Simulation summary

compound	symmetry	method	result
orthorhombic CH$_{4}$FrN$_{3}$	#62	r2SCAN+rVV10	average Bader volume per Fr atom 37.0 Å³; average Bader volume per C atom 4.6 Å³; average Bader volume per N atom 16.0 Å³; average Bader volume per H atom 3.3 Å³
orthorhombic PPd$_{5}$Zn$_{2}$	#55	r²SCAN	average Bader volume per Pd atom 15.8 Å³; average Bader volume per Zn atom 11.1 Å³; average Bader volume per P atom 12.9 Å³
Fr2TaPo3O12	R-3m	r²SCAN	average Bader volume per Fr atom 40.9 Å³; average Bader volume per Ta atom 9.1 Å³; average Bader volume per Po atom 12.4 Å³; average Bader volume per O atom 15.4 Å³
cubic InMgNiRu	#216	r²SCAN	average Bader volume per Mg atom 5.2 Å³; average Bader volume per Ni atom 16.1 Å³; average Bader volume per Ru atom 21.9 Å³; average Bader volume per In atom 16.9 Å³